DFT results

Calculations on Br-doped ZnTe (F-43m, 5.6×10²⁰ cm⁻³, 3.12% of Te sites substituted) (periodic dopants (q = 0), undoped r2SCAN+rVV10 cell) with r2SCAN (remark: not checked against measurements; rough, as the carriers share unlike valleys) yield a mean normal strain (ε_xx + ε_yy + ε_zz)/3 on freeing the cell of 0.120 %, a dopant lattice expansion coefficient β = (Δa/a)/N of 2.16 Å3 and a theoretical energy gap change attributable purely to doping-induced lattice strain of -0.018 eV.

With B3LYP-D4/C-PCM, we obtain for the fifth transition state in the aqueous cleavage of the Si-Si bond of SiHF2-SiH3 (a cluster model of silicon) by NH2O⁻ (3 further explicit waters, etchant at 1 mol/L, associative path; at this point: H transfer) an internuclear distance of the scissile Si–Si bond to the leaving group of 5.408 Å and an imaginary frequency magnitude of 1109 cm-1.

With r2SCAN, we obtain for a defect pair of a Ta-on-W substitution and a N-on-S substitution in 2H-WS₂ (2H polytype, at the measured lattice, charge 0, Cs symmetry, local vibrational mode: the highest of 4) a fractional contribution of the defect's nitrogen atom to the kinetic energy of the mode of 0.93 and a vibration angle of the defect's N atom with respect to the c-axis of 36 deg.

With HSE06, we obtain for an Au-on-Zn substitution in sphalerite (ZnS) (lowest-energy structure taken separately for each charge) (remark: not checked against measurements) a ΔE_f (q = 0) at a hydrostatic volume change ΔV/V_0 = -1.5% of 38 meV, a ΔE_f (q = 0) at a hydrostatic volume change ΔV/V_0 = +1.5% of -36 meV, a ΔE_f at -2% biaxial strain in the (001) plane, lowest-energy defect orientation, q = 0 of -25 meV, a ΔE_f at +2% biaxial strain in the (001) plane, lowest-energy defect orientation, q = 0 of -157 meV, a formation enthalpy change of the defect in charge state 0 with uniaxial loading along [110] to -1% strain, preferred orientation of -14 meV and a formation enthalpy change of the defect in charge state 0 with uniaxial loading along [110] to +1% strain, preferred orientation of -47 meV.

Calculations on a defect pair of a P-on-C substitution and a N-on-C substitution in 4H-SiC (lowest-energy structure taken separately for each charge) with DD-r2SCAN (remark: not checked against measurements) yield an algebraically smallest eigenvalue of P_ij, the elastic dipole tensor, in the 0 charge state (positive if the crystal expands) of 12.4 eV, a median of the three elastic dipole tensor eigenvalues for the defect with charge 0 (positive when the crystal tends to expand) of 14.2 eV and a P_1 in the 0 charge state (elastic dipole principal values ordered P_1 ≥ P_2 ≥ P_3, positive for dilatation of the crystal) of 20.0 eV.

With optB88-vdW//rev-vdW-DF2, we obtain for the reaction Ru(Me-amd)2(CO)2(g) + 17/3 O3(g) → Ru(s) + 6 CO2(g) + 4 HCN(g) + 7 H2O(g) (Me-amd: N,N'-dimethylacetamidinate) (remark: this method missed its lab check, putting depositions too far uphill) an electronic contribution to the reaction energy of -37.33 eV, a Gibbs free energy change at 200 °C for gaseous reactants and products each at 1 bar of -44.59 eV, a Gibbs free energy change at 300 °C for gaseous reactants and products each at 1 bar of -46.05 eV and a Gibbs free energy change at 400 °C for gaseous reactants and products each at 1 bar of -47.50 eV.

Calculations on a Ge-on-Se substitution in zincblende ZnSe [F4̄3m, no. 216] with r2SCAN with HSE06 band edges (remark: a further charge may be stable; a charge may not be stable) yield a most positive stable charge state of 4 e.

With PBEsol, we obtain for Zn diffusion along the coincidence interface of Cu(111) with β-Si₃N₄(0001) (9:1 heterointerface supercell, azimuthal angle 0°, misfit strain of -0.3% and -0.3% accommodated in Si₃N₄) (remark: the same calculation in r2SCAN missed its lab check; an idealized interface; may depend on the cell's width) a barrier to zinc migration by an interstitial or interstitialcy mechanism along [1̄01] of 2.06 eV and a barrier to zinc migration by an interstitial or interstitialcy mechanism along [12̄1] of 2.06 eV.

Calculations on a Ga atom (bonded to 4 O at 1.82 to 1.88 Å) (the lower in coupling of 2 such) in a-Ga-Zn-O (cation ratio Ga:Zn = 2:1) (quenched, defect-free, sample ID 6) with HSE06 on r2SCAN geometries (remark: such values missed their lab check; a learned potential made the glass) yield a ⁷¹Ga NMR quadrupolar coupling parameter C_Q of -7.2 MHz.

Calculations on a Na-on-Sr substitution in Aurivillius-phase SrBi₂Ta₂O₉ [Cmc2₁, no. 36] (μ_i = μ_i(pure element) for every species) with r2SCAN with HSE06 band edges (remark: not checked against measurements) yield a formation energy with the Fermi level at midgap of 3.75 eV and a most stable charge state with the Fermi level at midgap of -1 e.

Calculations on the etch step (*N)2(*NH)SiCl + HF(g) → (*N)2SiClF···*NH2 (HF adding across the Si-N back bond (to *NH)) on β-phase Si₃N₄ (0001) surface functionalized with NH₂ at 6.0 groups/nm² and NH at 6.0 groups/nm² (cell area 1.50 nm²) with r2SCAN+rVV10 (remark: not checked against measurements) yield an adsorption energy E_ads before reaction (negative = exothermic) of -0.82 eV.

With optB88-vdW//rev-vdW-DF2, we obtain for the elementary step CH₂CH₂NCH₂* + * → C₂H₄* + CH₂N* on Al-terminated Ni₂Al₃(101̄1) (remark: not checked against measurements) a reaction energy for separately adsorbed reactants and products of -0.88 eV.

With DD-PBE0, we obtain for a substitutional chlorine impurity (Cl_O) in an amorphous oxide of In and Zn in the atomic ratio 2:1 (remark: a learned potential made the glass; not checked against measurements) an intersite standard deviation of the energy change on filling the oxygen vacancy (per ½Cl₂ consumed, vacant site charge +2, filled site charge +1, ε_F at the CBM) of 1.12 eV.

Calculations on the NH₃-promoted aqueous-phase hydrolysis of the Si-Ge linkage in the Si(GeH₃)₂(OH)-GeH₃ cluster representing SiGe (microsolvated by 3 additional H2O, c(etchant) = 1 mol/L, direct path without an adduct) with ωB97M-V/SMD//B3LYP-D4 (remark: this method missed its lab check; the change with temperature is unreliable; ωB97M-V's barriers for Ge and SiGe are far above those from measured etch rates) yield a ΔG‡(80 °C, largest rise from reactants or any earlier minimum) of 67.2 kJ/mol and a log10 k (Eyring, per bond, k in s⁻¹, 80 °C, 1 M etchant) of 2.9.

Calculations on the band of the symmetric C-H stretch of CH3 bonded to N (2 modes per cell) at the reacting site after the step O-SiMe3* + Sn(NMe2)4 → O-Sn(NMe2)3* + SiMe3(NMe2) (earlier: SiMe3(NMe2) binds at O-H and loses NMe2 as HNMe2) on hydroxylated α-cristobalite SiO₂(101) (single silanols, 4.9 OH/nm²) (1.6 nm² surface cell) with r2SCAN+rVV10 (remark: such values missed their lab check in r2SCAN+rVV10; the product may have lower forms) yield an intensity-weighted ⟨ν̃_harm⟩ of 2972 cm-1, an anharmonic wavenumber estimated from a Morse potential of 2814 cm-1 and a harmonic frequency ω of the deuterated analog (D for H) of 2152 cm-1.

Calculations on diffusion of the O self-interstitial along the (01-12) twin boundary in corundum Al2O3 (charge 0) with PBEsol (remark: the same calculation in r2SCAN missed its lab check) yield a segregation energy relative to the same defect in bulk Al₂O₃ (negative = favourable) of -0.76 eV.

With r2SCAN, we obtain for In diffusing by the vacancy mechanism in TiB₂ [P6/mmm, no. 191] (substitutional on the Ti site, paired with V_Ti) (remark: not checked against measurements; may not be converged with the cell's size) a solute–vacancy binding energy (positive = attractive) of 0.22 eV.

Calculations on a defect pair of a Si-on-Zr substitution and a N-on-O substitution in baddeleyite (ZrO₂) (charge +2, spin 1/2, on the O site with 3 Zr at a mean 2.09 Å, about C1 symmetry, nucleus: Zr with 6 O at 2.05 to 2.28 Å and 1 N at 2.24 Å, 2.24 Å from the atom with the most spin) with HSE06 (remark: the isotropic part is numerically unsure by about 3 MHz; the isotropic part lacks core polarization) yield a ⁹¹Zr isotropic hyperfine coupling constant of 6.39 MHz.

Calculations on the etch step *OH + *OH → *O + H2O(g) (H2O forming from OH and a neighbouring OH; once the site has reacted with 2 HBr) on unpassivated hexagonal La₂O₃(0001) (cell area 1.20 nm²) with rev-vdW-DF2//r2SCAN+rVV10 (remark: not checked against measurements; the initial surface may have a lower form) yield a kinetic barrier of 1.07 eV.

Calculations on an ordered monolayer of the alcohol C10H5F17O (R-OH → RO* + ½ H2, R = 1H,1H,2H,2H-perfluorodecyl) on adsorbate-free Cu(111) surface with optB88-vdW on rev-vdW-DF2 geometries (remark: not checked against measurements; a small difference, which magnifies errors) yield a differential reaction energy per molecule from 2.60 to 3.04 molecules/nm² (negative = favorable) of -2.7 eV and a differential reaction energy per molecule from 3.04 to 3.64 molecules/nm² (negative = favorable) of -1.1 eV.

With PBE0-D3(BJ)/SMD//B3LYP-D4, we obtain for the aqueous cleavage of the Si-H bond of Si(SiH3)(OH)2-H (a cluster model of silicon) by acid hydrolysis with H3O⁺ (3 further explicit waters, etchant at 1 mol/L, direct path with no adduct) (remark: this method missed its lab check; probably too high, as the hydronium must stay beside the bond) a complexation free energy at 25 °C (reactant complex minus separated reactants) of 24.0 kJ/mol, an activation free energy ΔG‡ for Si–H scission with Si–O bond formation and 2 H transfers at 25 °C (referenced to infinitely separated reactants) of 104.5 kJ/mol and a ΔG of the product complex vs. separated reactants (25 °C) of -41.8 kJ/mol.

With rev-vdW-DF2, we obtain for HN(SiMe3)2 on a bare Al(111) slab (adsorbed as the whole molecule, 0.91 per square nanometre) (remark: the same calculation in r2SCAN+rVV10 missed its lab check) an adsorption energy (negative if bound) of -0.58 eV.

With optB88-vdW on rev-vdW-DF2 geometries, we obtain for an ordered monolayer of the carboxylic acid C12H25NO2 (R-COOH → RCOO* + ½ H2, R = 11-aminoundecyl) on adsorbate-free Pt(111) surface (2-molecule cell, 4.28 molecules/nm²) (remark: not checked against measurements; noisy by about 0.05 eV) a work function Φ of the uncoated substrate of 5.99 eV.

Calculations on Co on Al's site in wurtzite AlN [P63mc] (charge -2, spin 1, about C1 symmetry, nucleus: Co with 4 N at 2.06 to 2.14 Å, part of the defect and with the most spin) with HSE06 (remark: transition-metal guests' couplings missed their lab check; the orbital term is left out, and may be large) yield a ⁵⁹Co isotropic hyperfine parameter a of -131 MHz and an anisotropic ⁵⁹Co hyperfine parameter b (A∥ = a + 2b) of -13.3 MHz.

Calculations on a C atom (bonded to 3 H and N; C-N 1.47 Å; one of 2 alike) of intact adsorbed ZrCp(NMe2)3 on Si(100)-(2×1) with two F atoms per dimer, one at each end (adsorbed at an areal density of 0.85/nm²) with PBEsol ΔSCF on r2SCAN+rVV10 geometries (remark: not checked against measurements; at best metastable, as a reacted form is lower) yield a shift in C 1s binding energy from that of C bonded to 3 H and N in tris(dimethylamido)cyclopentadienylzirconium vapour of 0.41 eV.

With rev-vdW-DF2//r2SCAN+rVV10, we obtain for the reaction 1/2 H2(g) → H(surface) on H adsorbed on clean InP(110), coverage 10.9 nm⁻² (1.47 nm² supercell) (remark: r2SCAN+rVV10 missed its lab check on metals; a rebuilt layer, which a real surface needn't reach) an integral reaction energy at this coverage, averaged from zero coverage of -0.05 eV and a mean ΔE_rxn from 8.2 nm⁻² up to this coverage of 0.31 eV.

With r2SCAN on HSE06 geometries, we obtain for a defect pair of a W-on-Hf substitution and a La-on-Zr substitution in ordered Hf₀.₅Zr₀.₅O₂ [Pc, no. 7] (polar orthorhombic phase, Hf and Zr in alternate (001) planes, charge -3, spin 1, about C1 symmetry, nucleus: Zr with 7 O at 2.06 to 2.22 Å, 3.46 Å from the atom with the most spin) (remark: hardly checked against measurements for such a metal; the isotropic part is numerically unsure by about 3 MHz; the isotropic part lacks core polarization; in a test radical the isotropic part was over 25% off the all-electron value) a ⁹¹Zr isotropic hyperfine coupling constant of -7.00 MHz.

Calculations on the aqueous cleavage of the Si-C bond of SiF3-CH2SiH3 (a cluster model of SiC or SiCO) by OH⁻ with N(CH3)4⁺ (3 further explicit waters, etchant at 1 mol/L, its parts already together, associative path) with r2SCAN-D4/SMD//B3LYP-D4 (remark: this method missed its lab check; the change with temperature is unreliable) yield a decadic logarithm of the Eyring–Polanyi rate per bond in s⁻¹ at 80 °C with the pre-formed etchant complex at 1 mol dm⁻³ of -5.7.

With HSE06 (partly with r2SCAN force constants) + T-matrix and Boltzmann transport, we obtain for Mn on In's site in bixbyite In2O3 [Ia-3] (C2-symmetric In site, charge +1, 3 unpaired electrons, no free-carrier scattering, 1e20 defects/cm³, 300 K, relaxation-time approximation) (remark: the same calculation in r2SCAN missed its lab check on dopants that give free carriers; the defect's scattering is probably a little low; leaves out scattering by the defect's spin or reorientation) a frequency up to which the spectral thermal conductivity integrates to 50% of κ_lat of 1.5 THz and a phonon mean free path (MFP) at which cumulative κ reaches 50% of the total of 120 nm.

With r2SCAN ΔSCF on r2SCAN+rVV10 geometries, we obtain for a surface W atom (bonded to 10 W, and to O of the adsorbate; 0.1 Å above the adsorbate-free surface's top heavy atom) beside intact adsorbed H2O2 on bare W(110) slab (adsorbed at an areal density of 0.88/nm²) (remark: its lab check passed, but had no case like this; at best metastable, as a reacted form is lower) a W 4f7/2 BE (vs. E_F, one-point calibration to experiment) of 31.40 eV, a W 4f7/2 CLS relative to the substrate component of 0.01 eV, an initial-state component of the W 4f7/2 binding energy shift with respect to the substrate line of 0.16 eV and a W 4f7/2 core-level shift from the substrate line (final-state part only) of -0.15 eV.

With r2SCAN+rVV10, we obtain for a surface Ga atom (bonded to 5 O, and to Cl of the adsorbate; 1.8 Å below the adsorbate-free surface's top heavy atom) beside the adsorbed product of the step O-H* + AlCl3 → O-AlCl2* + HCl on hydroxylated β-Ga2O3(010), with 5.8 terminal OH and 5.8 bridging OH per nm² (coverage 0.73 per nm²) (remark: the product may have lower forms) a length of the shortest gallium–oxygen bond of 1.91 Å, a longest Ga–O bond of 2.08 Å and a Ga(surface)-Cl(adsorbate) bond distance of 2.55 Å.

Calculations on the 8-formula-unit CaTiO₃ perovskite supercell with 1 Pb substituted for Ca (at zero stress) with HSE06 on r2SCAN+rVV10 geometries (remark: not checked against measurements; the perovskite cell's tilts and polarity may come from its cation order) yield an E_form from 0.875 perovskite-type CaTiO₃ and 0.125 perovskite-type PbTiO₃ of 54.2 meV per formula unit.